- CoNb4S8 in P6_3/mmc: r²SCAN mean vibrational wavenumber of the Co sublattice 157 cm⁻¹, mean vibrational wavenumber of the Nb sublattice 204 cm⁻¹, mean vibrational wavenumber of the S sublattice 297 cm⁻¹
- Bi2MgPdO6 in P2_1/c: r²SCAN mean vibrational wavenumber of the Bi sublattice 100 cm⁻¹, mean vibrational wavenumber of the Mg sublattice 305 cm⁻¹, mean vibrational wavenumber of the Pd sublattice 268 cm⁻¹, mean vibrational wavenumber of the O sublattice 394 cm⁻¹
- V2SiO5 in Fddd: r2SCAN+U mean vibrational wavenumber of the V sublattice 293 cm⁻¹, mean vibrational wavenumber of the Si sublattice 595 cm⁻¹, mean vibrational wavenumber of the O sublattice 487 cm⁻¹
- TbBi2O4Cl in P4/mmm: r²SCAN mean vibrational wavenumber of the Tb sublattice 132 cm⁻¹, mean vibrational wavenumber of the Bi sublattice 115 cm⁻¹, mean vibrational wavenumber of the O sublattice 397 cm⁻¹, mean vibrational wavenumber of the Cl sublattice 116 cm⁻¹
- LaPtGe in I4_1md: r²SCAN mean vibrational wavenumber of the La sublattice 90 cm⁻¹, mean vibrational wavenumber of the Pt sublattice 87 cm⁻¹, mean vibrational wavenumber of the Ge sublattice 161 cm⁻¹
- Nb2NiSe2S4 in C2/m: r2SCAN+rVV10 mean vibrational wavenumber of the Ni sublattice 210 cm⁻¹, mean vibrational wavenumber of the Nb sublattice 202 cm⁻¹, mean vibrational wavenumber of the Se sublattice 159 cm⁻¹, mean vibrational wavenumber of the S sublattice 280 cm⁻¹
- Mg4VO5 in I4/m: r2SCAN+U mean vibrational wavenumber of the Mg sublattice 342 cm⁻¹, mean vibrational wavenumber of the V sublattice 289 cm⁻¹, mean vibrational wavenumber of the O sublattice 445 cm⁻¹
- TlSmSe2 in R-3m: r2SCAN+rVV10 mean vibrational wavenumber of the Tl sublattice 44 cm⁻¹, mean vibrational wavenumber of the Sm sublattice 105 cm⁻¹, mean vibrational wavenumber of the Se sublattice 126 cm⁻¹